First-principles data

r2SCAN predicts that LuPdPb (P-62m) has a density ρ of 12.44 g/cc, a decomposition energy (negative if stable) of -20 meV per atom, a cohesive energy per atom of 4.48 eV per atom and a total DOS at the Fermi energy of 0.32 per eV per atom.